Formula & Space group & Method & Result \\
\hline
VMoRuPt & Pmmm, #47 & r2SCAN & Mo–Ru nearest-neighbor distance 2.70 Å; V–Pt nearest-neighbor distance 2.70 Å \\
Ba3Gd2MoO9 & C2/c, #15 & r2SCAN & Mo–O nearest-neighbor distance 1.93 Å; Gd–O nearest-neighbor distance 2.19 Å; Ba–O nearest-neighbor distance 2.68 Å \\
Sr3Pd6Sb5 & Pmmn & r2SCAN & Pd–Sb nearest-neighbor distance 2.67 Å; shortest Pd–Pd bond length 2.81 Å; Sr–Sb nearest-neighbor distance 3.33 Å; Sr–Pd nearest-neighbor distance 3.35 Å \\
CaCo2Zn & R3m, #160 & r2SCAN & shortest Co–Co bond length 2.32 Å; Co–Zn nearest-neighbor distance 2.44 Å; Ca–Co nearest-neighbor distance 2.97 Å \\
Li6Ce2UN6 & P-31m, #162 & r2SCAN & Li–N nearest-neighbor distance 2.05 Å; U–N nearest-neighbor distance 2.29 Å; Ce–N nearest-neighbor distance 2.46 Å \\
SrRh6SiAs3 & P-6m2, #187 & r2SCAN & Rh–As nearest-neighbor distance 2.48 Å; Rh–Si nearest-neighbor distance 2.48 Å; Sr–As nearest-neighbor distance 3.05 Å \\
CuMnSeS & R3m, #160 & r2SCAN & Cu–S nearest-neighbor distance 2.28 Å; Cu–Se nearest-neighbor distance 2.37 Å; Mn–S nearest-neighbor distance 2.37 Å \\
Rh3Sb & I4/mmm, #139 & r2SCAN & shortest Rh–Rh bond length 2.75 Å; Rh–Sb nearest-neighbor distance 2.75 Å \\
Sc2PdZn3 & Fmmm, #69 & r2SCAN & shortest Zn–Zn bond length 2.49 Å; Pd–Zn nearest-neighbor distance 2.56 Å; Sc–Pd nearest-neighbor distance 2.93 Å \\
Ca2AgCoN2 & Pmmm, #47 & r2SCAN & Co–N nearest-neighbor distance 1.76 Å; Ag–N nearest-neighbor distance 2.05 Å; Ca–N nearest-neighbor distance 2.43 Å \\
Ca4Ag3Si & R-3m & r2SCAN & Ca–Ag nearest-neighbor distance 3.09 Å; Ca–Si nearest-neighbor distance 3.12 Å \\
TaPd3Zn2 & P4/mmm & r2SCAN & Pd–Zn nearest-neighbor distance 2.63 Å; Ta–Pd nearest-neighbor distance 2.82 Å \\
Ba2Ag5Al4Ge & Amm2 & r2SCAN & Ag–Al nearest-neighbor distance 2.62 Å; Al–Ge nearest-neighbor distance 2.76 Å; Ba–Ag nearest-neighbor distance 3.42 Å \\
C6H17GeN3S3 & P-1, #2 & r2SCAN+rVV10 & N–H nearest-neighbor distance 1.04 Å; H–C nearest-neighbor distance 1.09 Å; N–C nearest-neighbor distance 1.46 Å; Ge–S nearest-neighbor distance 2.17 Å \\
CaNiZnSi2 & I-4m2 & r2SCAN & shortest Si–Si bond length 2.38 Å; Ni–Si nearest-neighbor distance 2.40 Å; Zn–Si nearest-neighbor distance 2.40 Å; Ca–Si nearest-neighbor distance 3.07 Å \\
SrNi2Rh & Pmmn, #59 & r2SCAN & Ni–Rh nearest-neighbor distance 2.41 Å; Sr–Ni nearest-neighbor distance 2.95 Å \\